Calculated properties

crystal  symmetry  theory  remark  energy of mixing from Pt and Rh in the Fm-3m structure [meV/atom]
PtRh  P4/mmm, no. 123  AM05  doubtful: it includes the strain energy of another functional's geometry  -12.16